DFT results

Hf15SiO32 [P1, triclinic] was studied in DFT-r2SCAN, where its electron DOS effective mass equals 7.2 m0, its NC (300 K) equals 4.8e+20 per cm³, its energy difference between the first and second conduction bands equals 0.04 eV, its effective mass of a hole (m*h) equals 7.5 m0, its m*_DOS,h equals 8.1 m0 and its effective density of states at the valence band edge at 300 K equals 5.7e+20 per cm³.
MnZn2 [I4/mmm, tetragonal] was studied in DFT-r2SCAN, where its real part of the dielectric function at 633 nm equals -7.8 and its imaginary relative permittivity (2nk) at 633 nm equals 18.
Within DFT-HSE06, RbPuH2Br8 [P-1] is found to have a computed band-gap energy of 1.46 eV.
Within DFT-r2SCAN, Sc2AgAu [Fm-3m, cubic] is found to have an intensity reflection coefficient at 450 nm of 33 %, an intensity reflection coefficient at 550 nm of 27 %, an intensity reflection coefficient at 633 nm of 44 % and an intensity reflection coefficient at 650 nm of 48 %.
Within DFT-r2SCAN, ZrMoAl [Imma] is found to have an intensity reflection coefficient at 450 nm of 56 %, an intensity reflection coefficient at 550 nm of 58 %, an intensity reflection coefficient at 633 nm of 60 % and an intensity reflection coefficient at 650 nm of 61 %.
Pd8AgTe2 [C2/m, monoclinic] was studied in DFT-r2SCAN, where its intensity reflection coefficient at 450 nm equals 57 %, its intensity reflection coefficient at 550 nm equals 59 %, its intensity reflection coefficient at 633 nm equals 62 % and its intensity reflection coefficient at 650 nm equals 62 %.
SrMg3SiN4 [I4_1/a, tetragonal] was studied in DFT-r2SCAN, where its electron DOS effective mass equals 0.34 m0, its NC (300 K) equals 4.9e+18 per cm³, its energy difference between the first and second conduction bands equals 0.22 eV, its effective mass of a hole (m*h) equals 2.5 m0, its m*_DOS,h equals 4.1 m0 and its effective density of states at the valence band edge at 300 K equals 2.1e+20 per cm³.
SrAlGe3 [I4mm, tetragonal] was studied in DFT-r2SCAN, where its lightness (L*) equals 78, its CIE 1976 a* coordinate equals -5, its colour coordinate b* equals -2 and its C* (CIELAB color) equals 6.